Relaxed structures from a DFT study of a vacancy of O next to interstitial H in HfZrO4 (Pc)

They can include metastable forms and reference structures, such as a clean host or a free molecule. Learned potentials proposed many of the starting structures, and made any amorphous part.

A periodic cell (HHf24O95Zr24, charge +3), relaxed in HSE06:
144
Lattice="-5.2731 -10.1022 5.0861 -5.25 5.0511 -10.1482 5.2808 -5.0511 -10.1641" pbc="T T T"
Zr -0.141 -1.168 -17.748
O -1.413 -4.873 -16.482
O -1.407 0.188 -16.476
O -0.733 -2.207 -15.975
Hf -2.471 -6.228 -15.225
Hf 0.154 -3.871 -15.211
Hf -2.424 -1.181 -15.213
O -3.873 -5.23 -13.953
O -1.221 -4.868 -13.96
O -3.822 -0.174 -13.956
O -1.172 0.155 -13.934
O -4.553 -7.926 -13.435
O -1.933 -7.225 -13.416
O -4.571 -2.863 -13.416
O 0.724 -2.865 -13.433
O -1.901 -2.183 -13.417
Zr -2.802 -8.889 -12.669
Zr -5.403 -6.249 -12.69
Zr -0.155 -6.237 -12.695
Zr -2.784 -3.865 -12.686
Zr 2.499 -3.883 -12.705
Zr -0.129 -1.22 -12.65
Zr -2.777 1.186 -12.674
O -4.037 -10.287 -11.365
O -1.393 -9.936 -11.429
O 1.245 -5.26 -11.424
O -4.008 -5.24 -11.41
O -1.394 -4.869 -11.424
O 3.887 -4.868 -11.421
O -4.031 -0.198 -11.383
O -1.394 0.203 -11.387
O -6.574 -4.95 -11.342
O -6.161 -2.388 -11.086
O -3.345 -7.912 -10.859
O -5.987 -7.305 -10.902
O -0.71 -7.248 -10.888
O 1.937 -2.88 -10.93
O -3.364 -2.823 -10.87
O -0.725 -2.232 -10.912
O -3.324 2.208 -10.903
Hf -2.429 -6.227 -10.161
Hf 2.837 -6.231 -10.162
Hf 0.202 -3.898 -10.182
Hf -2.449 -11.263 -10.102
Hf -5.076 -8.933 -10.101
Hf 0.206 -8.887 -10.131
Hf -5.03 -3.892 -10.136
Hf -2.385 -1.2 -10.103
Hf -5.022 1.201 -10.119
O -1.161 -9.929 -8.9
O -3.825 -5.229 -8.887
O 1.453 -5.209 -8.889
O -6.462 -4.859 -8.872
O -1.179 -4.865 -8.89
O 4.079 -4.862 -8.887
O -3.659 -0.095 -8.854
O -0.786 0.038 -8.884
O -6.368 0.153 -8.866
O -3.796 -10.278 -8.783
O 0.78 -2.781 -8.461
O -7.175 -7.256 -8.392
O -1.914 -7.232 -8.353
O 3.363 -7.232 -8.357
O -4.538 -2.829 -8.388
O -1.898 -12.289 -8.349
O -4.556 -7.927 -8.299
O 0.722 -7.897 -8.348
O -7.16 -2.178 -8.342
O -1.91 -2.198 -8.308
O -4.508 2.227 -8.33
Zr -0.11 -11.27 -7.634
Zr -2.751 -8.877 -7.571
Zr 2.493 -8.875 -7.561
Zr -5.414 -6.202 -7.631
Zr -0.14 -6.221 -7.613
Zr -8.053 -3.862 -7.635
Zr -2.796 -3.877 -7.604
Zr 2.501 -3.881 -7.63
Zr -5.394 -1.192 -7.549
Zr -2.782 1.257 -7.518
Zr -0.165 -1.352 -7.437
O -9.287 -5.249 -6.364
O 1.211 -10.274 -6.324
O -1.383 -9.933 -6.348
O -4.046 -5.213 -6.342
O 1.235 -5.216 -6.342
O -6.676 -4.847 -6.335
O -1.396 -4.838 -6.346
O -4.062 -0.154 -6.307
O -1.427 0.15 -6.327
O -4.013 -10.322 -6.106
O -6.016 -7.205 -5.873
O 1.813 -2.769 -5.912
O -0.698 -12.313 -5.823
O -3.389 -7.873 -5.798
O 1.882 -7.896 -5.79
O -0.75 -7.241 -5.829
O -8.626 -2.862 -5.814
O -3.386 -2.842 -5.813
O -5.998 -2.183 -5.778
O -3.377 2.22 -5.778
O -0.77 -2.212 -5.7
Hf -5.158 -8.851 -5.205
Hf 0.207 -14.021 -5.091
Hf -2.324 -11.383 -5.133
Hf 0.144 -8.914 -5.061
Hf -7.728 -6.2 -5.085
Hf -2.457 -6.189 -5.106
Hf -5.105 -3.866 -5.065
Hf 0.186 -3.906 -5.054
Hf -2.514 -1.174 -5.034
O -1.334 -9.895 -3.784
O -3.883 -5.284 -3.792
O -9.095 -5.235 -3.792
O -6.503 -4.859 -3.794
O -1.219 -4.829 -3.809
O -3.869 -0.181 -3.792
O -1.218 0.175 -3.809
O -7.045 -7.327 -3.361
O -1.934 -12.262 -3.302
O -1.922 -7.142 -3.333
O -4.568 -2.893 -3.257
O 0.722 -2.874 -3.281
O -4.432 -8.094 -3.236
O -1.962 -2.166 -3.221
H -5.025 -8.726 -2.802
Zr -0.137 -6.183 -2.553
Zr -5.469 -6.126 -2.496
Zr -2.797 -3.87 -2.511
Zr -0.172 -1.203 -2.542
Zr -2.452 -8.648 -2.181
O -3.994 -10.15 -1.516
O -4.049 -5.229 -1.229
O -1.388 -4.89 -1.244
O -6.033 -7.291 -0.798
O -3.335 -2.871 -0.706
O -0.703 -2.196 -0.721
O -3.41 -7.834 -0.592
Hf -2.44 -11.332 0.009
Hf -5.122 -8.937 0.012
Hf -2.439 -6.148 0.078
O -3.856 -10.29 1.174
O -3.803 -5.196 1.308
O -4.583 -7.934 1.811

A periodic cell (HHf24O95Zr24, charge +2, net moment 1 μB), relaxed in HSE06:
144
Lattice="-5.2731 -10.1022 5.0861 -5.25 5.0511 -10.1482 5.2808 -5.0511 -10.1641" pbc="T T T"
Zr -0.137 -1.17 -17.755
O -1.396 -4.869 -16.484
O -1.394 0.192 -16.482
O -0.709 -2.195 -15.962
Hf -2.446 -6.23 -15.224
Hf 0.174 -3.874 -15.219
Hf -2.425 -1.177 -15.22
O -3.823 -5.227 -13.953
O -1.19 -4.872 -13.958
O -3.817 -0.177 -13.957
O -1.174 0.163 -13.948
O -4.552 -7.922 -13.428
O -1.924 -7.222 -13.409
O -4.559 -2.866 -13.408
O 0.732 -2.87 -13.431
O -1.902 -2.184 -13.421
Zr -2.8 -8.892 -12.676
Zr -5.381 -6.243 -12.673
Zr -0.142 -6.24 -12.687
Zr -2.77 -3.867 -12.681
Zr 2.506 -3.875 -12.696
Zr -0.132 -1.216 -12.679
Zr -2.778 1.187 -12.683
O -4.031 -10.281 -11.384
O -1.396 -9.917 -11.418
O -4.016 -5.229 -11.404
O 1.247 -5.246 -11.421
O -1.389 -4.869 -11.417
O 3.887 -4.864 -11.422
O -4.023 -0.187 -11.4
O -1.387 0.194 -11.407
O -3.344 -7.903 -10.862
O -5.969 -7.267 -10.874
O -0.703 -7.242 -10.873
O 1.944 -2.872 -10.901
O -3.331 -2.844 -10.864
O -5.995 -2.231 -10.913
O -0.71 -2.211 -10.899
O -3.326 2.199 -10.885
Hf -2.43 -6.222 -10.151
Hf 2.835 -6.224 -10.155
Hf 0.204 -3.887 -10.173
Hf -2.442 -11.277 -10.119
Hf -5.072 -8.93 -10.113
Hf 0.211 -8.893 -10.123
Hf -5.053 -3.868 -10.133
Hf -2.412 -1.193 -10.131
Hf -5.053 1.188 -10.133
O -1.169 -9.925 -8.888
O -3.82 -5.237 -8.876
O 1.45 -5.213 -8.885
O -6.453 -4.866 -8.875
O -1.179 -4.865 -8.883
O 4.077 -4.855 -8.887
O -3.735 -0.139 -8.867
O -0.956 0.121 -8.875
O -6.408 0.167 -8.868
O -3.8 -10.279 -8.828
O -7.177 -7.242 -8.364
O 3.357 -7.226 -8.352
O 0.757 -2.808 -8.42
O -1.9 -12.286 -8.345
O -4.553 -7.938 -8.292
O 0.725 -7.909 -8.337
O -1.913 -7.233 -8.341
O -4.543 -2.861 -8.345
O -7.172 -2.179 -8.329
O -1.929 -2.191 -8.328
O -4.535 2.204 -8.334
Zr -0.117 -11.275 -7.621
Zr -2.749 -8.9 -7.588
Zr 2.504 -8.905 -7.595
Zr -5.41 -6.215 -7.618
Zr -0.137 -6.224 -7.607
Zr -8.041 -3.867 -7.617
Zr -2.79 -3.882 -7.599
Zr 2.5 -3.867 -7.618
Zr -5.402 -1.187 -7.58
Zr -2.801 1.225 -7.558
Zr -0.191 -1.306 -7.502
O 1.23 -10.282 -6.332
O -1.385 -9.92 -6.337
O -9.289 -5.243 -6.349
O -4.033 -5.23 -6.331
O 1.236 -5.224 -6.34
O -6.667 -4.865 -6.331
O -1.394 -4.853 -6.336
O -4.054 -0.169 -6.317
O -1.425 0.176 -6.329
O -4.016 -10.333 -6.217
O -0.705 -12.293 -5.797
O -3.364 -7.903 -5.771
O 1.911 -7.903 -5.797
O -5.989 -7.227 -5.825
O -0.729 -7.24 -5.801
O -8.617 -2.862 -5.8
O -3.361 -2.854 -5.793
O 1.869 -2.819 -5.848
O -5.986 -2.189 -5.784
O -3.361 2.208 -5.789
O -0.746 -2.208 -5.748
Hf -5.122 -8.907 -5.203
Hf 0.198 -14 -5.088
Hf -2.377 -11.328 -5.098
Hf 0.189 -8.916 -5.072
Hf -7.725 -6.216 -5.07
Hf -2.446 -6.208 -5.081
Hf -5.089 -3.866 -5.07
Hf 0.188 -3.904 -5.053
Hf -2.486 -1.168 -5.043
O -1.212 -9.918 -3.794
O -3.876 -5.279 -3.787
O -9.1 -5.232 -3.794
O -1.214 -4.866 -3.802
O -6.5 -4.839 -3.796
O -3.844 -0.18 -3.794
O -1.198 0.177 -3.809
O -1.946 -12.243 -3.26
O -7.124 -7.264 -3.289
O -1.967 -7.198 -3.273
O -4.565 -2.89 -3.256
O 0.712 -2.875 -3.272
O -4.589 -8.035 -3.21
O -1.943 -2.175 -3.241
H -5.265 -8.62 -2.836
Zr -0.148 -6.221 -2.519
Zr -5.469 -6.101 -2.49
Zr -2.789 -3.868 -2.514
Zr -0.161 -1.193 -2.538
Zr -2.623 -8.881 -2.44
O -4.041 -10.228 -1.41
O -1.371 -9.948 -1.227
O -4.05 -5.22 -1.232
O -1.406 -4.87 -1.249
O -5.996 -7.259 -0.757
O -3.344 -7.903 -0.686
O -3.341 -2.856 -0.71
O -0.708 -2.189 -0.719
Hf -2.443 -11.307 0.01
Hf -5.086 -8.923 0.01
Hf -2.442 -6.217 0.031
O -3.841 -10.286 1.215
O -3.811 -5.216 1.292
O -4.563 -7.923 1.805

A periodic cell (HHf24O95Zr24, charge +3), relaxed in HSE06:
144
Lattice="-5.2731 -10.1022 5.0861 -5.25 5.0511 -10.1482 5.2808 -5.0511 -10.1641" pbc="T T T"
Zr -0.103 -1.2 -17.714
O -1.382 -4.877 -16.497
O -1.402 0.176 -16.481
O -0.706 -2.201 -15.947
Hf -2.423 -6.226 -15.224
Hf 0.192 -3.88 -15.239
Hf -2.45 -1.174 -15.218
O -3.816 -5.233 -13.972
O -1.22 -4.823 -13.97
O -1.185 0.183 -13.956
O -3.809 -0.17 -13.945
O -4.53 -2.874 -13.456
O -4.517 -7.897 -13.418
O -1.852 -7.22 -13.419
O 0.722 -2.902 -13.413
O -1.921 -2.177 -13.421
Zr -2.783 -8.892 -12.664
Zr -5.403 -6.218 -12.676
Zr -0.179 -6.088 -12.668
Zr -2.793 -3.857 -12.689
Zr 2.491 -3.882 -12.685
Zr -0.158 -1.196 -12.686
Zr -2.785 1.185 -12.679
O -4.047 -10.271 -11.389
O -1.456 -9.942 -11.379
O -4.019 -5.229 -11.415
O -1.364 -4.866 -11.409
O 3.927 -4.829 -11.395
O -4.052 -0.164 -11.398
O -1.422 0.179 -11.409
O 1.307 -5.335 -11.349
O -0.613 -7.289 -10.956
O -3.327 -7.899 -10.871
O -5.987 -7.248 -10.883
O 1.94 -2.889 -10.876
O -3.361 -2.84 -10.898
O -5.98 -2.204 -10.857
O -0.71 -2.198 -10.863
O -3.426 2.243 -10.881
Hf -2.493 -11.313 -10.133
Hf -5.092 -8.922 -10.133
Hf -2.421 -6.239 -10.138
Hf -5.065 -3.884 -10.133
Hf 0.215 -3.84 -10.106
Hf -2.452 -1.181 -10.143
Hf -5.095 1.181 -10.143
Hf -0.008 -8.986 -10.034
Hf 2.923 -6.027 -10.019
O -3.842 -10.302 -8.865
O -3.78 -5.239 -8.895
O -6.448 -4.882 -8.864
O -1.152 -4.903 -8.878
O 4.12 -4.849 -8.876
O -3.848 -0.176 -8.885
O -6.476 0.191 -8.879
O -1.209 0.191 -8.878
O -1.244 -9.991 -8.826
O 1.484 -5.145 -8.82
O 0.86 -7.813 -8.577
O -4.533 -7.919 -8.352
O -1.826 -7.327 -8.426
O 3.391 -7.22 -8.359
O -4.537 2.203 -8.374
O -1.916 -12.34 -8.347
O -7.197 -7.239 -8.345
O -4.549 -2.889 -8.318
O 0.711 -2.828 -8.338
O -7.185 -2.189 -8.349
O -1.926 -2.179 -8.341
Zr -0.148 -11.342 -7.569
Zr -2.806 -8.943 -7.59
Zr 2.492 -8.917 -7.62
Zr -5.424 -6.272 -7.612
Zr -0.11 -6.233 -7.609
Zr -8.046 -3.886 -7.6
Zr -2.762 -3.87 -7.605
Zr -5.408 -1.193 -7.603
Zr -0.154 -1.154 -7.601
Zr -2.786 1.177 -7.622
Zr 2.493 -3.796 -7.535
O 1.233 -10.276 -6.359
O -4.042 -5.265 -6.367
O -4.054 -10.302 -6.323
O -1.418 -9.936 -6.323
O -9.309 -5.256 -6.317
O 1.215 -5.217 -6.314
O -6.671 -4.874 -6.309
O -1.406 -4.89 -6.344
O -4.026 -0.193 -6.336
O -1.405 0.215 -6.327
O 1.888 -7.882 -5.877
O -0.724 -7.288 -5.874
O -0.705 -12.286 -5.775
O -3.371 -7.92 -5.825
O -6.015 -7.265 -5.81
O -3.357 -2.892 -5.754
O -8.601 -2.849 -5.808
O 1.895 -2.828 -5.78
O -5.966 -2.205 -5.792
O -0.735 -2.188 -5.814
O -3.371 2.191 -5.823
Hf -5.098 -3.934 -5.167
Hf 0.241 -13.945 -5.071
Hf -2.461 -11.276 -5.054
Hf 0.174 -8.953 -5.088
Hf -5.102 -8.937 -5.068
Hf -2.438 -6.282 -5.109
Hf 0.184 -3.859 -5.08
Hf -2.457 -1.177 -5.094
Hf -7.716 -6.24 -5.04
O -3.837 -10.262 -3.797
O -1.201 -9.919 -3.803
O -9.059 -5.207 -3.78
O -3.793 -5.238 -3.836
O -1.159 -4.92 -3.832
O -3.87 -0.221 -3.786
O -1.212 0.138 -3.798
O -6.385 -4.835 -3.749
O -1.924 -12.267 -3.258
O -4.56 -7.896 -3.291
O -1.906 -7.24 -3.296
O 0.662 -2.872 -3.255
O -1.982 -2.213 -3.297
O -7.164 -7.212 -3.238
O -4.552 -2.904 -3.153
Zr -2.618 -3.996 -2.68
H -5.197 -3.478 -2.719
Zr -2.789 -8.905 -2.537
Zr -5.411 -6.264 -2.478
Zr -0.118 -6.285 -2.509
Zr -0.179 -1.192 -2.521
O -1.435 -4.911 -1.277
O -4.047 -4.837 -1.265
O -4.044 -10.246 -1.244
O -1.415 -9.894 -1.248
O -3.427 -7.792 -0.792
O -1.024 -2.311 -0.785
O -5.981 -7.207 -0.687
Hf -2.451 -11.252 0.016
Hf -5.105 -8.926 0.023
Hf -2.455 -6.234 0.046
O -3.845 -10.278 1.276
O -3.887 -5.234 1.265
O -4.559 -7.942 1.819

A periodic cell (HHf24O95Zr24, charge +1), relaxed in HSE06:
144
Lattice="-5.2731 -10.1022 5.0861 -5.25 5.0511 -10.1482 5.2808 -5.0511 -10.1641" pbc="T T T"
Zr -0.134 -1.182 -17.764
O -1.385 -4.881 -16.489
O -1.391 0.18 -16.491
O -0.699 -2.193 -15.959
Hf -2.431 -6.236 -15.22
Hf 0.197 -3.866 -15.237
Hf -2.437 -1.181 -15.223
O -3.816 -5.235 -13.962
O -1.206 -4.832 -13.96
O -3.8 -0.174 -13.951
O -1.173 0.179 -13.962
O -4.545 -7.915 -13.423
O -1.883 -7.216 -13.386
O -4.54 -2.872 -13.43
O 0.719 -2.886 -13.419
O -1.913 -2.17 -13.411
Zr -2.802 -8.905 -12.68
Zr -5.406 -6.227 -12.679
Zr -2.793 -3.851 -12.69
Zr 2.499 -3.859 -12.685
Zr -0.137 -1.185 -12.687
Zr -2.774 1.181 -12.682
Zr -0.166 -6.093 -12.639
O -4.034 -10.277 -11.413
O -1.4 -9.899 -11.423
O -4.029 -5.227 -11.415
O 1.246 -5.223 -11.381
O -1.39 -4.853 -11.409
O 3.858 -4.882 -11.418
O -4.031 -0.176 -11.402
O -1.4 0.188 -11.415
O -3.336 -7.902 -10.873
O -5.972 -7.243 -10.869
O -0.656 -7.232 -10.877
O -3.344 -2.848 -10.876
O 1.929 -2.848 -10.882
O -5.972 -2.202 -10.862
O -0.703 -2.183 -10.867
O -3.357 2.207 -10.87
Hf -2.44 -11.267 -10.154
Hf 2.807 -6.243 -10.151
Hf -5.081 -8.929 -10.143
Hf 0.188 -8.908 -10.108
Hf -2.439 -6.233 -10.139
Hf -5.074 -3.879 -10.138
Hf 0.205 -3.841 -10.115
Hf -2.44 -1.171 -10.146
Hf -5.074 1.172 -10.132
O -3.818 -10.286 -8.882
O -1.191 -9.931 -8.878
O -3.81 -5.232 -8.895
O 1.451 -5.225 -8.87
O -6.455 -4.881 -8.879
O -1.185 -4.868 -8.878
O 4.084 -4.883 -8.896
O -3.818 -0.177 -8.873
O -6.445 0.166 -8.867
O -1.187 0.189 -8.883
O -1.916 -12.295 -8.357
O -1.91 -7.24 -8.355
O 3.352 -7.23 -8.362
O -4.546 -7.929 -8.347
O 0.712 -7.92 -8.331
O -7.192 -7.238 -8.342
O -4.55 -2.886 -8.32
O 0.718 -2.859 -8.334
O -7.181 -2.192 -8.335
O -1.917 -2.176 -8.34
O -4.547 2.19 -8.349
Zr -0.147 -11.292 -7.607
Zr -2.776 -8.923 -7.603
Zr 2.492 -8.922 -7.635
Zr -5.419 -6.263 -7.628
Zr -0.143 -6.228 -7.595
Zr -8.059 -3.871 -7.602
Zr -2.763 -3.87 -7.616
Zr 2.495 -3.864 -7.604
Zr -5.406 -1.191 -7.59
Zr -0.147 -1.168 -7.605
Zr -2.777 1.193 -7.607
O -4.028 -5.264 -6.373
O -4.036 -10.283 -6.334
O 1.236 -10.294 -6.344
O -1.398 -9.922 -6.337
O -9.319 -5.246 -6.329
O 1.228 -5.232 -6.329
O -6.666 -4.876 -6.335
O -1.407 -4.865 -6.327
O -4.03 -0.18 -6.326
O -1.401 0.197 -6.338
O -0.717 -12.303 -5.807
O -3.343 -7.91 -5.797
O 1.924 -7.912 -5.811
O -5.984 -7.244 -5.801
O -0.712 -7.247 -5.8
O -8.607 -2.868 -5.784
O -3.366 -2.868 -5.776
O 1.915 -2.852 -5.803
O -5.975 -2.208 -5.783
O -0.725 -2.188 -5.797
O -3.347 2.199 -5.798
Hf -5.085 -3.94 -5.184
Hf 0.178 -13.98 -5.077
Hf -2.445 -11.272 -5.065
Hf -5.079 -8.924 -5.071
Hf 0.192 -8.935 -5.089
Hf -7.717 -6.237 -5.058
Hf -2.439 -6.237 -5.061
Hf 0.187 -3.87 -5.072
Hf -2.454 -1.173 -5.081
O -3.828 -10.275 -3.801
O -1.194 -9.918 -3.808
O -9.083 -5.225 -3.799
O -3.814 -5.195 -3.823
O -1.158 -4.888 -3.796
O -6.418 -4.831 -3.789
O -3.863 -0.215 -3.782
O -1.211 0.169 -3.81
O -1.923 -12.283 -3.267
O -4.553 -7.908 -3.276
O -7.183 -7.212 -3.257
O -1.924 -7.225 -3.257
O 0.687 -2.867 -3.265
O -1.995 -2.18 -3.271
O -4.644 -2.924 -3.178
H -5.361 -3.479 -2.838
Zr -2.784 -8.914 -2.53
Zr -0.135 -6.252 -2.523
Zr -5.405 -6.244 -2.512
Zr -2.702 -3.904 -2.495
Zr -0.176 -1.188 -2.533
O -4.047 -10.27 -1.253
O -1.417 -9.916 -1.259
O -4.051 -5.129 -1.268
O -1.405 -4.896 -1.241
O -0.8 -2.246 -0.761
O -3.376 -7.875 -0.736
O -5.98 -7.227 -0.718
Hf -2.461 -11.276 0.005
Hf -5.095 -8.923 0.014
Hf -2.453 -6.234 0.03
O -3.844 -10.28 1.27
O -3.849 -5.252 1.28
O -4.568 -7.931 1.817

A periodic cell (HHf24O95Zr24, charge +2, net moment 1 μB), relaxed in HSE06:
144
Lattice="-5.2731 -10.1022 5.0861 -5.25 5.0511 -10.1482 5.2808 -5.0511 -10.1641" pbc="T T T"
Zr -0.128 -1.172 -17.769
O -1.403 -4.867 -16.503
O -1.383 0.2 -16.494
O -0.705 -2.182 -15.975
Hf -2.452 -6.22 -15.231
Hf 0.198 -3.845 -15.249
Hf -2.433 -1.158 -15.229
O -1.186 -4.848 -13.99
O -3.81 -0.167 -13.963
O -1.162 0.181 -13.97
O -3.814 -5.224 -13.943
O -4.525 -7.919 -13.422
O -1.89 -7.228 -13.419
O -4.551 -2.863 -13.42
O 0.72 -2.867 -13.438
O -1.919 -2.176 -13.432
Zr -0.129 -6.187 -12.786
Zr -2.758 -8.928 -12.707
Zr -5.399 -6.247 -12.677
Zr 2.48 -3.863 -12.684
Zr -2.781 -3.849 -12.673
Zr -0.142 -1.19 -12.687
Zr -2.77 1.182 -12.682
O -4.004 -10.262 -11.417
O -1.338 -9.9 -11.406
O 1.184 -5.274 -11.413
O -4.061 -5.218 -11.389
O -1.417 -4.92 -11.423
O 3.84 -4.879 -11.422
O -4.034 -0.191 -11.409
O -1.401 0.182 -11.411
O -3.241 -7.884 -10.889
O -0.736 -7.32 -10.884
O -5.938 -7.238 -10.865
O -3.366 -2.851 -10.87
O 1.908 -2.872 -10.897
O -6.048 -2.214 -10.9
O -0.732 -2.216 -10.901
O -3.348 2.202 -10.887
Hf 2.807 -6.233 -10.15
Hf -2.425 -11.276 -10.143
Hf 0.256 -9.068 -10.111
Hf -5.061 -8.931 -10.135
Hf -2.516 -6.158 -10.102
Hf -5.1 -3.857 -10.132
Hf 0.175 -3.875 -10.149
Hf -2.445 -1.176 -10.144
Hf -5.057 1.188 -10.146
O -3.794 -10.273 -8.887
O -1.165 -9.959 -8.863
O -3.841 -5.202 -8.86
O 1.438 -5.225 -8.89
O -6.456 -4.877 -8.87
O -1.197 -4.878 -8.892
O 4.072 -4.877 -8.897
O -3.817 -0.169 -8.88
O -6.451 0.168 -8.889
O -1.178 0.177 -8.876
O -1.905 -12.316 -8.363
O -4.536 -7.905 -8.358
O 0.705 -7.916 -8.377
O 3.347 -7.232 -8.358
O 0.711 -2.859 -8.364
O -7.172 -2.201 -8.372
O -7.182 -7.238 -8.341
O -1.926 -7.221 -8.34
O -4.552 -2.851 -8.345
O -1.911 -2.176 -8.34
O -4.548 2.19 -8.341
Zr -0.141 -11.313 -7.577
Zr -2.771 -8.909 -7.594
Zr 2.485 -8.884 -7.583
Zr -5.419 -6.241 -7.589
Zr -0.152 -6.239 -7.601
Zr -8.047 -3.869 -7.599
Zr 2.481 -3.862 -7.62
Zr -2.781 -3.845 -7.588
Zr -5.407 -1.184 -7.585
Zr -0.143 -1.18 -7.599
Zr -2.781 1.187 -7.609
O -4.048 -10.289 -6.336
O 1.217 -10.275 -6.326
O -1.413 -9.933 -6.328
O -9.317 -5.229 -6.33
O -4.044 -5.232 -6.323
O 1.228 -5.218 -6.34
O -6.681 -4.87 -6.325
O -1.408 -4.859 -6.336
O -4.047 -0.169 -6.331
O -1.428 0.181 -6.325
O -0.73 -12.318 -5.814
O -3.352 -7.914 -5.788
O 1.904 -7.889 -5.812
O -5.982 -7.248 -5.787
O -0.726 -7.246 -5.804
O -3.362 -2.851 -5.804
O -8.632 -2.842 -5.812
O 1.903 -2.815 -5.834
O -5.992 -2.188 -5.79
O -0.715 -2.178 -5.799
O -3.334 2.21 -5.801
Hf 0.176 -13.99 -5.072
Hf -2.458 -11.3 -5.083
Hf -5.088 -8.933 -5.067
Hf 0.178 -8.917 -5.068
Hf -7.717 -6.229 -5.063
Hf -2.458 -6.223 -5.072
Hf -5.096 -3.875 -5.066
Hf 0.182 -3.868 -5.076
Hf -2.463 -1.186 -5.074
O -3.823 -10.299 -3.816
O -1.205 -9.923 -3.807
O -9.096 -5.231 -3.803
O -3.839 -5.222 -3.795
O -6.469 -4.872 -3.798
O -1.2 -4.875 -3.811
O -3.839 -0.176 -3.808
O -1.207 0.161 -3.799
O -1.915 -12.284 -3.274
O -7.176 -7.232 -3.258
O -1.938 -7.229 -3.259
O -4.557 -2.86 -3.272
O 0.706 -2.87 -3.273
O -1.933 -2.19 -3.272
O -4.529 -7.935 -3.237
Zr -2.751 -8.966 -2.604
Zr -5.41 -6.253 -2.546
Zr -0.156 -6.225 -2.545
Zr -2.79 -3.863 -2.539
Zr -0.16 -1.207 -2.515
O -4.053 -10.16 -1.262
O -1.445 -9.907 -1.254
O -1.389 -4.834 -1.256
O -3.973 -5.336 -1.232
H -3.33 -7.893 -0.708
O -5.927 -7.248 -0.717
O -3.417 -2.871 -0.722
O -0.747 -2.198 -0.722
Hf -2.452 -11.278 0.021
Hf -2.386 -6.163 0.034
Hf -5.167 -8.964 0.052
O -3.842 -10.276 1.263
O -3.813 -5.231 1.302
O -4.541 -7.905 1.76
